Task: estimate the DFT-r2SCAN result for an O atom (bonded to 4 In; 2.93 Å from the defect) at an O vacancy (charge +2; the missing O was bonded to 2 In and 1 Ga; nearest metals Ga at 2.0 Å, In at 2.2 Å, In at 2.6 Å, In at 3.0 Å and Ga at 3.4 Å) in amorphous indium gallium oxide with an atomic In:Ga ratio of 2:1 (remark: not checked against measurements; a learned potential made the glass; without the cell's charged background, about 0.2 eV higher per unit of positive charge; with the core hole its sign may differ).
Answer: initial-state O 1s binding energy relative to the average for oxygen in the defect-free film 0.29 eV and initial-state contribution to the O 1s binding energy shift, referenced to the same atom with no defect present -0.07 eV

Task: estimate the result of a mean-field microkinetic model on optB88-vdW//rev-vdW-DF2 (worse than guessing on published processes) for rhodium thermal ALD on the Rh(100) surface by alternating Rh(CH₂CHCH₂)₃ and N₂H₄ pulses (doses: 10 Pa for 2 s then 100 Pa for 10 s, with 5 s purges) (remark: this model missed its lab check; the precursor already loosens a ligand as it lands; the model has no sink for the precursor's carbon, so any that stays limits growth; saturation is unsure, as dense layers rebuild the surface; no growth of Rh, with solid C favoured; that may be false, as this functional puts deposition too far uphill).
Answer: net growth per cycle (GPC) of Rh at 100 °C 0.00 atoms/nm², net growth per cycle (GPC) of Rh at 200 °C 0.00 atoms/nm² and net growth per cycle (GPC) of Rh at 300 °C 0.0090 atoms/nm²

Task: estimate the LAK on r²SCAN geometries result for an O atom (bonded to 4 Zn; 3.41 Å from the defect) at an O vacancy (charge 0; the missing O was bonded to 1 Ga and 2 Zn; nearest metals Zn at 1.3 Å, Ga at 1.6 Å, Ga at 2.8 Å, Zn at 2.9 Å and Zn at 3.4 Å) in amorphous In-Ga-Zn oxide (In:Ga:Zn = 1:3:6) (remark: such values missed their lab check; a learned potential made the glass).
Answer: C_Q (e²qQ/h) of ¹⁷O 2.81 MHz

Task: estimate the DFT-HSE06 result for a C interstitial (Cᵢ) in beta-Ga₂O₃ (charge +1, spin 1/2, about C1 symmetry, nucleus: Ga with 6 O at 1.92 to 2.14 Å, 4.58 Å from the atom with the most spin) (remark: this charge is never the stable one; the isotropic part lacks core polarization).
Answer: principal value of A(⁶⁹Ga) closest to zero 48.6 MHz, intermediate-magnitude principal value of the ⁶⁹Ga hyperfine tensor 48.7 MHz and largest-magnitude principal value of the ⁶⁹Ga hyperfine tensor 54.0 MHz

Task: estimate the r²SCAN on r²SCAN+rVV10 geometries result for intact adsorbed SiH3(NEt2) on adsorbate-free Mo(110) (at a coverage of 0.89/nm²) (remark: at best metastable, as a reacted form is lower).
Answer: Φ (with adsorbate) 3.81 eV

Task: estimate the HSE06 ΔSCF on r²SCAN geometries result for an In atom (with a share of the trapped electrons; neighbours O at 2.12, 2.17, 2.27 and 2.31 Å; nearest metal Zn at 2.85 Å; 1.68 Å from the defect) at an O vacancy (charge 0; the missing O was bonded to 1 In and 3 Zn; nearest metals In at 1.7 Å, Zn at 1.8 Å, Zn at 2.1 Å, Zn at 2.5 Å and In at 3.3 Å) in amorphous indium zinc oxide with an atomic In:Zn ratio of 1:3 (remark: not checked against measurements; a learned potential made the glass; it may ionize in a larger cell).
Answer: In 3d BE shift vs. mean In BE of the defect-free film -0.96 eV

Q: What does binary-encounter-Bethe (BEB) theory on Hartree-Fock orbitals with an ωB97M-V threshold give for gaseous W(vtms)(CO)4 (name: tetracarbonyl(vinyltrimethylsilane)tungsten) (remark: not checked against measurements)?
A: The total ionisation cross section σ_ion for 50 eV electrons is 29.0 Å², the total ionisation cross section σ_ion for 70 eV electrons is 31.3 Å², the total ionisation cross section σ_ion for 100 eV electrons is 31.0 Å², the total ionisation cross section σ_ion for 200 eV electrons is 25.2 Å², the total ionisation cross section σ_ion for 500 eV electrons is 15.1 Å² and the total ionisation cross section σ_ion for 1000 eV electrons is 9.24 Å².

Task: estimate the PBE0-D3(BJ)/SMD//B3LYP-D4 result for aqueous acid attack by H₃O⁺ on cluster-modeled InP (In(OH)₂(H₂O)-PH₂) with hydrolytic In-P bond rupture (explicit solvation by 6 extra waters, 1 molar etchant, hydrolytic mechanism) (remark: this method missed its lab check; the metal has fewer neighbors than in many solids, so may react far more easily than its film; the metal may hold too few waters; ωB97M-V's barriers on metals are below measured ones).
Answer: ΔG‡ at 25 °C (maximum rise in G from the reactants or any prior minimum) 67.4 kJ mol⁻¹ and log10 of the per-bond transition state theory rate in s⁻¹ at 25 °C in 1 M etchant 1.0